Simulation summary

compound	case	theory	remark	C_Q(¹⁷O) [MHz]
InGaZnO4 quenched into the amorphous state at 3 K ps⁻¹	O atom (bonded to 2 In and 2 Zn; 3.53 Å from the defect) at an O vacancy (charge +2; the missing O was bonded to 1 In and 2 Ga; nearest metals Ga at 2.4 Å, Zn at 2.7 Å, Ga at 2.7 Å, In at 2.8 Å and Zn at 2.8 Å)	LAK on r2SCAN geometries	such values missed their lab check; a learned potential made the glass	1.97